DFT results

Formula	Symmetry	System	Method	DOS near EF (about ±0.4 eV) [states/eV per atom]
Rh2Cu	P-3m1	Zn substituting for Cu, 1 in 9	DFT-HSE06	0.779